Task: estimate the r²SCAN result for monoclinic Al₂SrO₄.
Answer: orientationally averaged static dielectric constant ε(0) 8.7, mean polar phonon frequency 51 meV and mean phonon frequency 53 meV